Computed values

We ran r2SCAN on Cl6 Cu1 Nb1 (R-3, no. 148) and found that its formation energy is -1.26 eV/atom.

We ran r2SCAN on B2 Be2 C1 Mg1 (I4/mmm, no. 139) and found that its formation energy is 0.09 eV/atom.

We ran r²SCAN+rVV10 on In1 Pb6 Sc1 (Fm-3m, no. 225) and found that its formation energy is -0.08 eV/atom.

We ran r2SCAN on Na1 Sb1 Te2 (P6_3/mmc, no. 194) and found that its formation energy is -0.51 eV/atom.